First-principles data

Zn3AsI3 (space group Pm) | r²SCAN | formation energy: -0.55 eV per atom
Al2Pt2Th (space group P4/nmm) | r²SCAN | density: 11.83 g/cm³ | cohesive energy: 6.09 eV/atom | states at Fermi level: 0.60 per eV per atom
CoNpB4 (space group P4/mmm) | r²SCAN | density: 9.46 g/cm³ | energy above competing phases: -34 meV/atom | cohesive energy: 6.18 eV/atom | states at Fermi level: 0.28 per eV per atom
ZrNF (space group R-3m) | r²SCAN | volume: 11.8 Å³ per atom
FeCr3B2 (space group Fdd2) | PBE | formation energy: -0.37 eV per atom
Co2SrBaO5 (space group Pmmm) | r²SCAN+U | volume: 13.2 Å³ per atom
NbTiKO5 (space group Pnma) | r²SCAN+rVV10 | net magnetic moment: 0.00 μB per atom
VLa2LiO6 (space group P2_1/c) | r²SCAN | formation energy: -3.20 eV per atom